Calculated properties

formula; case; theory; remark; stable charge q for E_V ≤ E_F ≤ E_C of Si [e]
regular Si atom (as a self-trapping site) near the interface of SiO2 on Si(001) (model 4); 1.9 Å into the amorphous SiO2 from interface 1, at a site bonded to 4 O; TASK; "one site in one model; shallow levels aren't counted"; 0.00